DFT results

r2SCAN+rVV10 and r2SCAN predicts that Sr₂Ca₂SbAsO (I4mm) (remark: signs depend on the cell's orientation) has a piezoelectric charge constant (d15) of 0.0 pC/N, a piezoelectric charge constant (d31) of -2.2 pC/N and a piezoelectric charge constant (d33) of 8.2 pC/N.
r2SCAN+rVV10 and r2SCAN predicts that In₇S₁₀ (R32) (remark: signs depend on the cell's orientation) has a piezoelectric charge constant (d11) of 9.5 pC/N and a piezoelectric charge constant (d14) of -0.3 pC/N.
r2SCAN predicts that ordered In₀.₅Al₀.₅N (Pna2₁) (remark: signs depend on the cell's orientation) has a piezoelectric charge constant (d15) of -5.6 pC/N, a piezoelectric charge constant (d24) of -4.9 pC/N, a piezoelectric charge constant (d31) of -2.5 pC/N, a piezoelectric charge constant (d32) of -2.8 pC/N and a piezoelectric charge constant (d33) of 5.4 pC/N.
r2SCAN gives Ag₂CuPO₄ (P1) (remark: signs depend on the cell's orientation) a piezoelectric charge constant (d11) of -1.8 pC/N, a piezoelectric charge constant (d12) of 9.5 pC/N, a piezoelectric charge constant (d13) of -8.5 pC/N, a piezoelectric charge constant (d14) of -3.9 pC/N, a piezoelectric charge constant (d15) of -0.1 pC/N and a piezoelectric charge constant (d16) of 11.0 pC/N.